r2SCAN meta-GGA run on Sc5Ti [Cmmm] finished: site moments (Ti) = 1.65 μB